Simulation summary

Q: What does HSE06 ΔSCF on r²SCAN+rVV10 geometries give for a C atom (in C4H13HfN2O; bonded to 3 H and N; one of 4 alike) of the adsorbed product of the step O-Hf(NMe2)3* + H2O → O-Hf(NMe2)2(OH)* + HNMe2 (earlier: Hf(NMe2)4 binds at O-H and loses NMe2 as HNMe2) on a-HfO2 with OH coverage of 6.7 nm⁻² (surface concentration Γ = 0.84 nm⁻²) (remark: its lab check passed, but had no case like this; one small patch, and a learned potential made the glass; the product may have lower forms)?
A: The BE(C 1s) relative to E_vac of the surface prior to adsorption (single-line experimental calibration) is 290.05 eV.